Calculated properties

Q: What does rev-vdW-DF2 on r2SCAN+rVV10 geometries give for the reaction S-S + CH3OH → S-OCH3 + H-S of one molecule with one S-S bond in non-crystalline GeS2 (at one 2.06 Å bond picked as typical, with the attacked S bonded to 1 S and 1 Ge, and the leaving S to 2 S at an angle of 107° to the bond) (remark: barely checked against measurements; a learned potential made the glass; probably about 0.2 eV too low, to judge by coupled cluster on molecules)?
A: The transition-state energy (relative to the free gas and the empty glass) is 2.70 eV and the activation barrier (from the molecule's lowest state beside the bond) is 3.19 eV.

Q: What does r2SCAN+rVV10 give for the reaction In-O + NH3 → In-NH2 + H-O of one molecule with one In-O bond in non-crystalline In2O3 (at one representative 2.24 Å In–O bond, attacked In coordinated by 6 O, leaving O by 4 In at 99°, 100° and 103° to that bond) (remark: barely checked against measurements; a learned potential made the glass; other bonds change too; probably about 0.2 eV too low, to judge by coupled cluster on molecules; the search is unsure in glasses with a metal; the attacked bond doesn't fully break; includes a lasting rearrangement of the glass)?
A: The transition-state energy (relative to the free gas and the empty glass) is 2.82 eV.

Q: What does r2SCAN+rVV10 give for the reaction Si-O + H2 → Si-H + H-O of one molecule with one Si-O bond in borosilicate glass (BSG) with 4 B atoms per 15 Si atoms (Si30B8O72 cell) (local geometry of one 1.62 Å bond selected for an energetically low transition state: target Si linked to 4 O, outgoing O to 1 B and 1 Si at 136° relative to the reacting bond) (remark: barely checked against measurements; the glass is a bond-switching model; probably about 0.2 eV too low, to judge by coupled cluster on molecules)?
A: The transition-state energy (relative to the free gas and the empty glass) is 2.28 eV and the activation barrier (from the molecule's lowest state beside the bond) is 2.40 eV.

Task: estimate the PBE0-D3(BJ) on r2SCAN+rVV10 geometries result for the reaction Hf-N + H2 → Hf-H + H-N of one molecule with one Hf-N bond in non-crystalline Hf2Si2O5N2 (one bond chosen as representative, 2.41 Å long, coordination 5 O + 3 N at the attacked Hf and 2 Si + 2 Hf at the leaving N, angles to the bond at that N 90°, 97°, 129°) (remark: barely checked against measurements; a learned potential made the glass; other bonds change too; probably about 0.2 eV too low, to judge by coupled cluster on molecules; the search is unsure in glasses with a metal; the attacked bond doesn't fully break; the product is barely a minimum).
Answer: transition-state energy (relative to the free gas and the empty glass) 2.32 eV and activation barrier (from the molecule's lowest state beside the bond) 1.92 eV

Task: estimate the r2SCAN+rVV10 result for the reaction Si-CH3 + HBr → Si-Br + CH4 of one molecule with one Si-CH3 bond in OSG network (SiCOH) of composition Si30C10O55H30 with a third as many CH3 groups as silicon atoms (one bond chosen as representative, 1.83 Å long, coordination 3 O + 1 C at the attacked Si and 3 H + 1 Si at the leaving C, angles to the bond at that C 109°, 111°, 112°) (remark: barely checked against measurements; the glass is a bond-switching model; probably about 0.2 eV too low, to judge by coupled cluster on molecules).
Answer: transition-state energy (relative to the free gas and the empty glass) 1.71 eV and activation barrier (from the molecule's lowest state beside the bond) 1.91 eV

Q: What does RPBE//r2SCAN+rVV10 give for the etch step (*NH)2(*O)SiF + HF(g) + NH3(g) → (*NH)2SiF2 + *OH + NH3(g) (HF breaking the Si-O back bond, with NH3 as the proton's relay; NH in place of two of the site's O neighbours) on α-cristobalite SiO2(101) with 4.9 single silanols per nm² (1.63 nm² cell) (remark: r2SCAN+rVV10 missed its lab check on barriers; a higher saddle may lie on the way; the saddle covers only a later part of the step)?
A: The transition-state energy (relative to the separated reactants) is 0.41 eV.

Q: What does rev-vdW-DF2 on r2SCAN+rVV10 geometries give for the reaction Si-N + CH3OH → Si-OCH3 + H-N of one molecule with one Si-N bond in a-SiBCN containing 8 at.% H (Si28B24N54C8H10 cell) (at a typical 1.75 Å bond making Si–N–Si angles of 99° and 125°, target Si bonded to 4 N, leaving N to 3 Si) (remark: barely checked against measurements; the glass is a bond-switching model; other bonds change too; this glass's gap and easiest reactions may be those of defects; probably about 0.2 eV too low, to judge by coupled cluster on molecules; the attacked bond doesn't fully break)?
A: The transition-state energy (relative to the free gas and the empty glass) is 2.93 eV and the activation barrier (from the molecule's lowest state beside the bond) is 3.87 eV.

Q: What does HSE06-D3(BJ)//r2SCAN+rVV10 give for the etch step (*Si)SiBr3 + Br(g) → *Si• + SiBr4(g) (Br• breaking the last Si-Si back bond; once the site has reacted with 2 HBr) on (2×1)-reconstructed Si(100) carrying one H on every dimer atom (simulation cell with a 1.18 nm² cross-section parallel to the surface) (remark: this method missed its lab check on barriers; a barrierless path may exist; its electronic state is in doubt; semilocal DFT tends to lower or remove radicals' barriers; the path was followed in a higher electronic state; without the halogen atom's spin-orbit coupling)?
A: The transition-state energy (relative to the separated reactants) is 0.47 eV.

Task: estimate the PBE0-D3(BJ) on r2SCAN+rVV10 geometries result for the reaction Si-O + CH3OH → Si-OCH3 + H-O of one molecule with one Si-O bond in borophosphosilicate glass (Si28B6P4O75, B:P:Si = 3:2:14) (single typical site: bond length 1.6 Å, Si under attack with 4 O neighbors, departing O with 2 Si neighbors and a bond angle of 138°) (remark: barely checked against measurements; the glass is a bond-switching model; probably about 0.2 eV too low, to judge by coupled cluster on molecules; a higher saddle may lie on the way).
Answer: transition-state energy (relative to the free gas and the empty glass) 1.86 eV and activation barrier (from the molecule's lowest state beside the bond) 1.62 eV

Task: estimate the PBE0-D3(BJ) on r2SCAN+rVV10 geometries result for the reaction Si-O + HCl → Si-Cl + H-O of one molecule with one Si-O bond in amorphous SiOCN with 11% H (modelled as Si40O40N18C10H14) (at one 1.62 Å bond picked for a low transition state, with the attacked Si bonded to 3 O and 1 N, and the leaving O to 2 Si at an angle of 111° to the bond) (remark: barely checked against measurements; the glass is a bond-switching model; probably about 0.2 eV too low, to judge by coupled cluster on molecules; the attacked bond doesn't fully break).
Answer: transition-state energy (relative to the free gas and the empty glass) 0.46 eV and activation barrier (from the molecule's lowest state beside the bond) 0.91 eV

Task: estimate the rev-vdW-DF2 on r2SCAN+rVV10 geometries result for the reaction Si-OH + H2S → Si-SH + H2O of one molecule with one Si-OH bond in a-SiO2 (1 OH per 6 Si, Si36O75H6 supercell) (local geometry of one site picked for a low-energy final state: 1.62 Å bond from the attacked Si (4 O ligands) to the leaving O (bound to 1 H and 1 Si, 118° apart)) (remark: barely checked against measurements; the glass is a bond-switching model; probably about 0.2 eV too low, to judge by coupled cluster on molecules).
Answer: transition-state energy (relative to the free gas and the empty glass) 1.36 eV and activation barrier (from the molecule's lowest state beside the bond) 2.01 eV

Task: estimate the PBE0-D3(BJ) on r2SCAN+rVV10 geometries result for the reaction Si-N + H2 → Si-H + H-N of one molecule with one Si-N bond in amorphous Si46N32C26H28 (SiCN:H, [H] = 21 at.%) (at a typical 1.79 Å bond making Si–N–Si angles of 115° and 124°, target Si bonded to 4 N, leaving N to 3 Si) (remark: barely checked against measurements; the glass is a bond-switching model; this glass's gap and easiest reactions may be those of defects; probably about 0.2 eV too low, to judge by coupled cluster on molecules).
Answer: transition-state energy (relative to the free gas and the empty glass) 2.30 eV and activation barrier (from the molecule's lowest state beside the bond) 1.94 eV

Task: estimate the r2SCAN on r2SCAN+rVV10 geometries result for the reaction Hf-O + H2S → Hf-SH + H-O of one molecule with one Hf-O bond in non-crystalline HfSiO4 (at a typical 2.06 Å bond making Hf–O–Hf angles of 111° and 115°, target Hf bonded to 6 O, leaving O to 3 Hf) (remark: barely checked against measurements; a learned potential made the glass; other bonds change too; probably about 0.2 eV too low, to judge by coupled cluster on molecules; the search is unsure in glasses with a metal; the attacked bond doesn't fully break).
Answer: transition-state energy (relative to the free gas and the empty glass) 1.88 eV and activation barrier (from the molecule's lowest state beside the bond) 0.69 eV

Task: estimate the r2SCAN+rVV10 result for the etch step (*Ge)(*GeH)2Ge• + PF5(g) → (*Ge)(*GeH)2GeF + PF4(g) (the dangling bond taking F from PF5) on H-Ge(110) surface with each top Ge atom singly terminated (computational cell spanning 1.36 nm² in the surface plane) (remark: this method missed its lab check on barriers; semilocal DFT tends to lower or remove radicals' barriers).
Answer: transition-state energy (relative to the separated reactants) 0.49 eV and reverse barrier (from the adsorbed products) 0.19 eV

Q: What does r2SCAN on r2SCAN+rVV10 geometries give for the reaction Si-O + HCl → Si-Cl + H-O of one molecule with one Si-O bond in non-crystalline La2Si2O7 (for cleavage of one typical Si–O bond of length 1.69 Å, Si center bound to 4 O, departing O bound to 2 Si and 1 La, angles at O of 90° and 135° to the bond) (remark: barely checked against measurements; a learned potential made the glass; other bonds change too; probably about 0.2 eV too low, to judge by coupled cluster on molecules; the search is unsure in glasses with a metal; the highest of 3 saddles; leaves out any barrier to the bond's final parting; includes a lasting rearrangement of the glass)?
A: The transition-state energy (relative to the free gas and the empty glass) is 3.63 eV.

Q: What does rev-vdW-DF2 on r2SCAN+rVV10 geometries give for the reaction Si-C + H2S → Si-SH + H-C of one molecule with one Si-C bond in organosilicate glass (SiCOH) with 25% of the bridging O atoms replaced by CH2 (Si32C16O48H32 supercell) (averaged over 3 representative bonds) (remark: barely checked against measurements; the glass is a bond-switching model; probably about 0.2 eV too low, to judge by coupled cluster on molecules)?
A: The transition-state energy (relative to the free gas and the empty glass) is 2.44 eV and the activation barrier (from the molecule's lowest state beside the bond) is 2.94 eV.